tetragonal MgSc₃Co₂ (P4/mmm) was studied in DFT-HSE06 (remark: without LO-TO splitting), where its top zone-centre optical mode equals 267 cm^-1.

Within DFT-HSE06, orthorhombic NiSiGe (Pmn2₁) (on the lattice of PtSiGe) is found to have a near-Fermi-level density of states (DOS, window half-width ≈ 0.2 eV) of 0.357 states/eV per atom.